Computed values

Compound	Space group	System	Functional	Remark	Result
aqueous cleavage of the Si-F bond of Si(SiH3)3-F (a cluster model of silicon after a halogen's etch) by water (helped by F⁻)	-	microsolvated by 3 extra waters, 1 mol/L etchant, associative route	ωB97M-V/SMD//B3LYP-D4	this method missed its lab check	Gibbs energy of the reactant complex relative to the separated reactants (25 °C) 22.5 kJ/mol; Gibbs energy of the first transition state relative to the separated reactants (Si-O forms and 2 H transfers, 25 °C) 50.2 kJ/mol; Gibbs energy of the intermediate relative to the separated reactants (adduct, 25 °C) 40.7 kJ/mol; Gibbs energy of the second transition state relative to the separated reactants (Si-F breaks, 25 °C) 53.2 kJ/mol; Gibbs energy of the product complex relative to the separated reactants (25 °C) 20.5 kJ/mol
PhNH2 on bare Co(0001)	-	coverage 1.19 × 10¹⁴ cm⁻², molecular state	r²SCAN+rVV10	-	net Bader charge on the adsorbate -0.50 e; work function change on adsorption -1.87 eV; magnitude of the adsorbate's Hirshfeld spin moment 0.26 μB
amorphous In-Zn mixed oxide with a molar In-to-Zn ratio of 1:2	-	Zn atom (neighbours O at 1.90, 1.90, 2.00 and 2.05 Å; nearest metal Zn at 2.54 Å; 3.83 Å from the defect) at interstitial H (charge 0; as H on metal; nearest metals Zn at 2.2 Å, In at 2.5 Å, In at 2.6 Å, In at 2.9 Å and Zn at 3.0 Å)	r²SCAN	a learned potential made the glass; the structure isn't a minimum in HSE06; the isotropic part lacks core polarization; this form is never the stable one in HSE06	isotropic ⁶⁷Zn hyperfine coupling 7.2 MHz; principal ⁶⁷Zn hyperfine value (smallest in size) 6.1 MHz; principal ⁶⁷Zn hyperfine value (middle in size) 6.4 MHz; principal ⁶⁷Zn hyperfine value (largest in size) 9.0 MHz
neutral Ca atom interacting with a neutral Ni atom in vacuum	-	energetically most favorable electronic state identified	scalar-relativistic r²SCAN	-	energy of the next electron configuration found above the lowest (0.2 Å apart) 0.47 eV; energy of the next electron configuration found above the lowest (0.35 Å apart) 0.91 eV; energy of the next electron configuration found above the lowest (0.4 Å apart) 0.17 eV; energy of the next electron configuration found above the lowest (0.5 Å apart) 0.77 eV; energy of the next electron configuration found above the lowest (0.6 Å apart) 0.21 eV
trimolybdenum silicide	Pm$\bar{3}$n	(110)-oriented surface, outer planes as cut: Mo2/Si2/Mo2/Mo2 at depths of 0.0/0.9/1.7/2.6 Å	r²SCAN+rVV10//rev-vdW-DF2	not checked against measurements	work function 3.96 eV
amorphous Ga-Zn mixed oxide with a molar Ga-to-Zn ratio of 1:5	-	Zn atom (with a share of the trapped electrons; neighbours O at 1.91, 2.05 and 2.37 Å; nearest metal Zn at 2.50 Å; 2.4 Å from the defect) at interstitial H (charge -1; as a hydroxyl; nearest metals Zn at 2.3 Å, Zn at 2.4 Å, Ga at 2.5 Å, Zn at 2.5 Å and Zn at 2.6 Å)	LAK on r²SCAN geometries	such values missed their lab check; a learned potential made the glass; it may ionize in a larger cell; metals trap two of the electrons, and in HSE06 such forms are almost never as stable as charge +1; includes a lasting rearrangement of the glass; the sign means little, as η is near 1	quadrupole coupling C_Q of ⁶⁷Zn -32.1 MHz; field-gradient asymmetry η 0.90
MgCl2(10-14)	-	reaction Mg(CH3CN)* + 2 Cl* → Mg vacancy + MgCl2(CH3CN)(g) at a top Mg atom (originally bonded to 5 Cl), 1.56 nm² cell	rev-vdW-DF2//r²SCAN+rVV10	not checked against measurements	desorption energy of the etch product 2.88 eV
one Ge atom dissolved in the fluorosilicate dielectric (SiOF) with 7% F	-	defect charge +2, E$_F$ at mid-gap, mean over cells (lowest-energy site in each)	DD-PBE0 on r²SCAN geometries	not checked against measurements; the glass is a bond-switching model	solution energy (against a free Ge atom) -0.58 eV
gaseous GeH(SiH3)⁺	-	doublet, rearranged, cation of: hydrido(silyl)germanium	ωB97X-D3(BJ)	-	zero-point energy 0.890 eV; lowest harmonic wavenumber 172 cm-1; highest harmonic wavenumber 2363 cm-1
gas-phase reaction CuCl(SMe2) → CuCl + Me2S	-	-	a collision-limit estimate on PBE0-D3(BJ)	not checked against measurements	log10 of an upper bound on the high-pressure rate constant in s⁻¹ (200 °C) -1.8; log10 of an upper bound on the high-pressure rate constant in s⁻¹ (300 °C) 1.5; log10 of an upper bound on the high-pressure rate constant in s⁻¹ (400 °C) 3.8
diamond cubic silicon	-	substitutional Au (Au$_{Si}$), charge +1, spin 1, about Cs symmetry, nucleus: Si with 3 Si at 2.33 to 2.38 Å and 1 Au at 2.44 Å, 2.44 Å from the atom with the most spin, mean of 2 alike	HSE06	the ground state is unsure	net spin on the atom (in its Voronoi cell) 0.230 electrons; net s spin on the atom (in its PAW sphere) 0.009 electrons; net p spin on the atom (in its PAW sphere) 0.085 electrons; net d spin on the atom (in its PAW sphere) 0.004 electrons
hydrogenated a-Si containing 10 atomic percent hydrogen (represented by H$_{12}$Si$_{108}$)	-	one Ar atom, bottleneck site of one cell, centred 1.8 Å from the nearest atom of the original gas-free glass, encircled by 11 Si ring atoms, nearest contact argon to hydrogen at 2.40 Å	PBE0-D3(BJ) on r²SCAN+rVV10 geometries	not checked against measurements; a learned potential made the glass; bonds of the glass change	barrier to permeation (highest point of the easiest path through the glass, relative to the free gas) 3.88 eV; barrier to diffusion (highest point of the easiest path through the glass, relative to the lowest site) 4.09 eV
amorphous In2O3	-	H atom (of a hydroxyl; nearest O at 0.985 and 2.04 Å; its O has In at 2.24 Å (which has 6 O), In at 2.27 Å (6 O)) at interstitial H (charge -1; as a hydroxyl; nearest metals In at 2.6 Å, In at 2.7 Å, In at 3.0 Å, In at 3.1 Å and In at 3.2 Å)	r²SCAN	such values missed their lab check, which had only other elements; a learned potential made the glass; it may ionize in a larger cell; metals trap two of the electrons, and in HSE06 such forms are almost never as stable as charge +1; includes a lasting rearrangement of the glass	quadrupole coupling C_Q of ²H 0.240 MHz; field-gradient asymmetry η 0.03
+2 charged peroxide defect (self-trapped holes) in melt-quenched amorphous InGaZnO$_4$ (3 K/ps)	-	on atoms within a few Å of an O site at the top of the valence band, originally bonded to Ga at 1.84 Å, Ga at 1.90 Å, Zn at 1.97 Å, In at 2.22 Å, Fermi level at the conduction band minimum, against the perfect film	HSE06	a learned potential made the glass; not checked against measurements, and a related check on crystals missed; one site in one model	formation energy (charge +2) 3.47 eV
In$_2$O$_3$:Ge (Ia-3, 6.25% of In sites, [Ge] = 1.9×10²¹ cm⁻³)	-	periodic array of neutral dopants, site beside 6 O, at the undoped r2SCAN lattice, site symmetry -3	r²SCAN	not checked against measurements; another form is close in energy, and other methods may prefer it	mean nearest-neighbor distance of Ge 1.961 Å; displacement of Ge from the lattice site 0.00 Å; mean nearest-neighbor distance of the replaced atom in the undoped host 2.183 Å; mean linear lattice strain if the cell were freed -0.355 %; linear lattice strain per dopant density -1.86 Å³; theoretical change in the band gap from the dopants' lattice strain alone 0.060 eV
a-Al$_2$O$_3$ with a surface OH coverage of 7.2 per nm²	-	reaction [C3H7O]* + MoCl5 → Cl* + [C3H7O]MoCl4 at a full inhibitor layer of isopropanol (bound by iPrOH + OH* → C3H7O* + H2O; 3.6 per nm²), less one molecule per cell,, A = 1.11 nm², P = 10 Pa	transition-state theory on r²SCAN+rVV10	not checked against measurements; an unconfirmed saddle; one patch of a glass that a learned potential made; the slab has a lower form; with estimated vibrations	log10 of the net rate per site in s⁻¹, ignoring competing reactions (250 °C) 4.1; log10 of the net rate per site in s⁻¹, ignoring competing reactions (400 °C) 3.2; log10 of the net rate per site in s⁻¹, ignoring competing reactions (550 °C) 2.3
SiClOH(a) → OH(a) + SiCl(a) at the Si-terminated Mo$_5$Si$_3$(110) surface	-	-	rev-vdW-DF2	-	O-Si distance in the transition state (breaking bond) 3.18 Å; magnitude of the transition state's imaginary frequency (rigid slab) 73 cm-1; net Bader charge on the adsorbate in the transition state -0.87 e; zero-point correction to the forward barrier -0.03 eV
a free-standing (011) film of 10 cation layers cut from polar orthorhombic (Pca21) HfO2	-	polar axis c, bare	r²SCAN+rVV10	not checked against measurements; it may have no barrier to the lower form; only metastable	mean bond length in cation layer 1 (counted from the polarization's positive face) 2.068 Å; mean bond length in cation layer 2 (counted from the polarization's positive face) 2.136 Å; mean bond length in cation layer 3 (counted from the polarization's positive face) 2.103 Å; mean bond length in cation layer 4 (counted from the polarization's positive face) 2.119 Å; mean bond length in cation layer 5 (counted from the polarization's positive face) 2.115 Å; mean bond length in cation layer 6 (counted from the polarization's positive face) 2.120 Å
gas-phase dissociative electron attachment e⁻ + SnMe3(NSi2H6) → SnMe2(NSi2H6) + CH3⁻	-	-	ωB97M-V//ωB97X-D3(BJ)	not checked against measurements	thermochemical threshold energy at 0 K 2.92 eV
α-cristobalite SiO$_2$(101) surface with 4.9 single silanols/nm²	-	etch step (*O)2GeF2 + HF(g) → (*O)GeF3 + *OH (HF breaking the Ge-O back bond; once the site has reacted with 1 HF; Ge in place of the reacting Si atom), simulation cell of 1.63 nm²	transition-state theory on r²SCAN+rVV10	this method missed its lab check on barriers	log10 of the rate of crossing the barrier in s⁻¹ (from the gas at 1 Torr, per free site, 250 °C) 1.1; log10 of the rate of crossing the barrier in s⁻¹ (from the gas at 1 Torr, per free site, 600 °C) 1.5; log10 of the rate constant of crossing the barrier in s⁻¹ (from the adsorbed state, 25 °C) -0.2; log10 of the rate constant of crossing the barrier in s⁻¹ (from the adsorbed state, 250 °C) 5.1; log10 of the rate constant of crossing the barrier in s⁻¹ (from the adsorbed state, 600 °C) 7.9
amorphous 4:2:3 indium-gallium-zinc oxide	-	In atom (bonded to 6 O at 2.10 to 2.21 Å), defect-free quenched configuration #4	HSE06 on r²SCAN geometries	such values missed their lab check, which had only other elements; a learned potential made the glass	quadrupole coupling C_Q of ¹¹⁵In 122 MHz
SiBCN glass (H atomic fraction 8%, model stoichiometry Si$_{28}$B$_{24}$N$_{54}$C$_8$H$_{10}$)	-	one He atom, saddle-point configuration at one model cell's migration bottleneck, inside a ring containing 4 Si, 3 B and 7 N, centre 2.01 Å from the nearest atom of the guest-free glass, minimum guest–host distance 2.16 Å (He–N)	r²SCAN+rVV10	the glass is a bond-switching model	harmonic wavenumber of the guest with the glass held still (highest mode) 710 cm-1; harmonic wavenumber of the guest with the glass held still (2nd highest mode) 440 cm-1
zinc-blende GaN doped with 6.25% Ca on the cation sublattice and compensated by 2.08% vacancies on the N sublattice	-	no applied stress, one SQS realization with cell contents Ga$_{45}$Ca$_3$N$_{47}$	r²SCAN+rVV10	not checked against measurements	lattice constant a 4.532 Å
Al/Gd co-doped o-HfO$_2$ (nonpolar Pbcn, 3.12 cation% Al, 3.12 cation% Gd, 1.56% of O sites vacant for charge compensation)	-	no applied stress, one SQS realization with cell contents Hf$_{30}$AlGdO$_{63}$	r²SCAN+rVV10	not checked against measurements	energy relative to the polar Pca21 phase 60.5 meV per formula unit
the gas-phase dissociative ionization e⁻ + BMe(NEtMe) → BMe⁺ + NEtMe + 2 e⁻	-	-	PBE0-D3(BJ)//ωB97X-D3(BJ)	not checked against measurements	thermochemical threshold energy at 0 K 12.83 eV
polar orthorhombic (Pca21) Hf$_{0.5}$Zr$_{0.5}$O$_2$ with Zn on 6.25% of the cation sites and compensating vacancies on 3.12% of the O sites	-	unstressed, one Hf$_{15}$Zr$_{15}$Zn$_2$O$_{62}$ special quasi-random structure, single-domain, long axis labelled 1, positive 3 along the polarization relative to the fluorite parent phase	HSE06	not checked against measurements	elastic constant C11 330 GPa; elastic constant C22 383 GPa; elastic constant C33 395 GPa; elastic constant C23 129 GPa; elastic constant C13 100 GPa; elastic constant C12 128 GPa
Cl-atom loss on electron ionization of gaseous AuCl(PH$_3$) (products: Au(PH$_3$)⁺ + Cl + 2 e⁻)	-	-	CCSD(T)//ωB97X-D3(BJ)	not checked against measurements	thermochemical threshold energy at 0 K 10.97 eV
wet chemical oxidation of the Si-Ge bond in SiGe (cluster model SiH$_3$-GeH$_3$) by HO$_2$⁻ in water	-	1 M etchant, +3 explicit H2O, multi-step oxidation	ωB97M-V/SMD//B3LYP-D4	this method missed its lab check	electronic energy of the reactant complex relative to the separated reactants -19.3 kJ/mol; electronic energy of the first transition state relative to the separated reactants (Si-O forms) -21.3 kJ/mol; electronic energy of the intermediate relative to the separated reactants (adduct) -37.2 kJ/mol; electronic energy of the second transition state relative to the separated reactants (Ge-O forms, Si-Ge breaks and O-O breaks) -2.6 kJ/mol; electronic energy of the product complex relative to the separated reactants -476.7 kJ/mol
unsupported (101) nanosheet comprising 7 cationic layers of m-ZrO$_2$ (P21/c)	-	bare surfaces	r²SCAN+rVV10	not checked against measurements	surface energy (mean of both faces) 1.93 J/m2; energy relative to the bulk monoclinic (P21/c) phase 713.0 meV per cation; magnitude of the difference between its faces' vacuum levels 0.00 eV
Si-O bond breaking by H2O, with assistance from H$_2$SO$_4$, in the water-solvated Si(OH)$_3$-OSiH$_3$ cluster model of SiO$_2$	-	1 M pre-complexed etchant, +3 explicit H2O, associative route	LC-ωPBE-D3(BJ)/SMD//B3LYP-D4	this method missed its lab check	Gibbs energy barrier at 25 °C (largest rise from the reactants or any minimum reached first) 74.8 kJ/mol; log10 of the Eyring rate per bond in s⁻¹ (25 °C, 1 mol/L of preassociated etchant) -0.3
HCOOH* decomposition to CHOH* + O* over Ru(0001) in the presence of coadsorbed ethylcyclopentadienyl (EtCp) at 1.3 nm⁻²	-	in-plane cell area 1.59 nm²	rev-vdW-DF2	this method missed its lab check on clean surfaces' barriers; any barrier to entering the layer is left out	energy of the transition state relative to the gas-phase reactant -0.17 eV
the reaction CH2* + O* → CH* + OH* on Rh(211)	-	-	RPBE//rev-vdW-DF2	-	activation barrier from the separately adsorbed reactants 1.25 eV